Simulation summary

With r2SCAN + SOC, we obtain for triclinic C6H7ClN2O2 [No. 2] a valence spin splitting of 0.00 meV, a valence spin splitting coefficient α of 0.00 eV Å, a conduction spin splitting of 0.00 meV and a conduction spin splitting coefficient α of 0.00 eV Å. Calculations on monoclinic Se4 Sn3 Sr1 [No. 6] with r2SCAN + SOC yield a valence spin splitting of 13 meV, a valence spin splitting coefficient α of 0.51 eV Å and a conduction spin splitting of 71 meV. With r2SCAN + SOC, we obtain for 2H-CuInO2 a valence spin splitting of 0.00 meV, a valence spin splitting coefficient α of 0.00 eV Å, a conduction spin splitting of 0.00 meV and a conduction spin splitting coefficient α of 0.00 eV Å. Calculations on tetragonal Co1 H5 Sr2 [No. 107] with r2SCAN + SOC yield a valence spin splitting of 3 meV and a conduction spin splitting of 13 meV. Calculations on monoclinic C10H10N4NiS4 [No. 15] with r2SCAN + SOC yield a valence spin splitting of 0.00 meV, a valence spin splitting coefficient α of 0.00 eV Å, a conduction spin splitting of 0.00 meV and a conduction spin splitting coefficient α of 0.00 eV Å. With r2SCAN + SOC, we obtain for rhombohedral Bi1 Cl6 Na3 [No. 148] a valence spin splitting of 0.00 meV, a valence spin splitting coefficient α of 0.00 eV Å, a conduction spin splitting of 0.00 meV and a conduction spin splitting coefficient α of 0.00 eV Å. Calculations on Cd4SiS6 [Cc] with r2SCAN + SOC yield a valence spin splitting of 0.00 meV and a conduction spin splitting of 0.00 meV. Calculations on tetragonal Fe4 Si3 Ti1 [No. 123] with r2SCAN + SOC yield a valence spin splitting of 0.00 meV, a valence spin splitting coefficient α of 0.00 eV Å, a conduction spin splitting of 0.00 meV and a conduction spin splitting coefficient α of 0.00 eV Å. Calculations on orthorhombic Ca2 Pb1 S4 Sr1 [No. 74] with r2SCAN + SOC yield a valence spin splitting of 0.00 meV, a valence spin splitting coefficient α of 0.00 eV Å, a conduction spin splitting of 0.00 meV and a conduction spin splitting coefficient α of 0.00 eV Å. Calculations on monoclinic Ag2 Hg1 S2 Se2 Si1 [No. 5] with r2SCAN + SOC yield a valence spin splitting of 44 meV, a conduction spin splitting of 0.00 meV and a conduction spin splitting coefficient α of 0.09 eV Å. With r2SCAN + SOC, we obtain for monoclinic Pt1 S4 Sn1 [No. 12] a valence spin splitting of 0.00 meV, a valence spin splitting coefficient α of 0.00 eV Å, a conduction spin splitting of 0.00 meV and a conduction spin splitting coefficient α of 0.00 eV Å. Calculations on triclinic C22H30N4O2 [No. 2] with r2SCAN + SOC yield a valence spin splitting of 0.00 meV, a valence spin splitting coefficient α of 0.00 eV Å, a conduction spin splitting of 0.00 meV and a conduction spin splitting coefficient α of 0.00 eV Å. Calculations on orthorhombic La1 Li1 N4 Th2 [No. 63] with r2SCAN + SOC yield a valence spin splitting of 0.00 meV, a valence spin splitting coefficient α of 0.00 eV Å, a conduction spin splitting of 0.00 meV and a conduction spin splitting coefficient α of 0.00 eV Å. With r2SCAN + SOC, we obtain for Na2ZrSi4O11 [C2/c] a valence spin splitting of 0.00 meV, a valence spin splitting coefficient α of 0.00 eV Å, a conduction spin splitting of 0.00 meV and a conduction spin splitting coefficient α of 0.00 eV Å. With r2SCAN + SOC, we obtain for monoclinic Cl2 O5 Sb4 [No. 14] a valence spin splitting of 0.00 meV, a valence spin splitting coefficient α of 0.00 eV Å, a conduction spin splitting of 0.00 meV and a conduction spin splitting coefficient α of 0.00 eV Å. Calculations on orthorhombic Na2 O7 Te1 U1 [No. 40] with r2SCAN + SOC yield a valence spin splitting of 23 meV, a valence spin splitting coefficient α of 0.17 eV Å and a conduction spin splitting of 63 meV. With r2SCAN + SOC, we obtain for LaP5O14 [P21/c] a valence spin splitting of 0.00 meV, a valence spin splitting coefficient α of 0.00 eV Å, a conduction spin splitting of 0.00 meV and a conduction spin splitting coefficient α of 0.00 eV Å. Calculations on In2SnTe4 [I-4] with r2SCAN + SOC yield a valence spin splitting of 140 meV, a conduction spin splitting of 20 meV and a conduction spin splitting coefficient α of 0.39 eV Å. With r2SCAN + SOC, we obtain for monoclinic Ag1 Nb13 O33 [No. 5] a valence spin splitting of 0.00 meV and a conduction spin splitting of 0.00 meV. With r2SCAN + SOC, we obtain for monoclinic Ge1 O4 Rb4 [No. 14] a valence spin splitting of 0.00 meV, a valence spin splitting coefficient α of 0.00 eV Å, a conduction spin splitting of 0.00 meV and a conduction spin splitting coefficient α of 0.00 eV Å. With r2SCAN + SOC, we obtain for monoclinic I4 Sn1 Sr1 [No. 12] a valence spin splitting of 0.00 meV, a valence spin splitting coefficient α of 0.00 eV Å, a conduction spin splitting of 0.00 meV and a conduction spin splitting coefficient α of 0.00 eV Å. With r2SCAN + SOC, we obtain for monoclinic C11H14Cl3NO6 [No. 4] a valence spin splitting of 4 meV and a conduction spin splitting of 0.00 meV. Calculations on orthorhombic Cu1 Sc1 Te5 Y2 [No. 36] with r2SCAN + SOC yield a valence spin splitting of 29 meV, a valence spin splitting coefficient α of 0.70 eV Å and a conduction spin splitting of 0.00 meV. Calculations on triclinic C30H48O [No. 1] with r2SCAN + SOC yield a valence spin splitting of 0.00 meV and a conduction spin splitting of 0.00 meV. With r2SCAN + SOC, we obtain for monoclinic Br1 I1 O2 Sc2 [No. 12] a valence spin splitting of 0.00 meV, a valence spin splitting coefficient α of 0.00 eV Å, a conduction spin splitting of 0.00 meV and a conduction spin splitting coefficient α of 0.00 eV Å. Calculations on KCrUO6(NO3) [P21/c] with r2SCAN + SOC yield a valence spin splitting of 0.00 meV, a valence spin splitting coefficient α of 0.00 eV Å, a conduction spin splitting of 0.00 meV and a conduction spin splitting coefficient α of 0.00 eV Å. With r2SCAN + SOC, we obtain for cubic Ag3 Bi4 Y3 [No. 220] a valence spin splitting of 2 meV and a conduction spin splitting of 12 meV. Calculations on C5H5NICl [P-1] with r2SCAN + SOC yield a valence spin splitting of 0.00 meV, a valence spin splitting coefficient α of 0.00 eV Å, a conduction spin splitting of 0.00 meV and a conduction spin splitting coefficient α of 0.00 eV Å. Calculations on Na5AcO4 [C2/m] with r2SCAN + SOC yield a valence spin splitting of 0.00 meV, a valence spin splitting coefficient α of 0.00 eV Å, a conduction spin splitting of 0.00 meV and a conduction spin splitting coefficient α of 0.00 eV Å. Calculations on orthorhombic Ag4 Br3 Cl1 [No. 59] with r2SCAN + SOC yield a valence spin splitting of 0.00 meV, a valence spin splitting coefficient α of 0.00 eV Å, a conduction spin splitting of 0.00 meV and a conduction spin splitting coefficient α of 0.00 eV Å. Calculations on orthorhombic O11 P2 W2 [No. 58] with r2SCAN + SOC yield a valence spin splitting of 0.00 meV, a valence spin splitting coefficient α of 0.00 eV Å, a conduction spin splitting of 0.00 meV and a conduction spin splitting coefficient α of 0.00 eV Å. Calculations on Sr3MoO6 [R-3] with r2SCAN + SOC yield a valence spin splitting of 0.00 meV, a valence spin splitting coefficient α of 0.00 eV Å, a conduction spin splitting of 0.00 meV and a conduction spin splitting coefficient α of 0.00 eV Å.